crystal & symmetry & functional & remark & ΔH$_{mix}$ relative to NaInS$_{2}$ (R$\bar{3}$m) and NaScS$_{2}$ (R$\bar{3}$m) [meV atom⁻¹] \\
\hline
Na$_{3}$ScIn$_{2}$S$_{6}$ & C2/m, monoclinic & HSE & doubtful: it includes the strain energy of another functional's geometry & 17.16 \\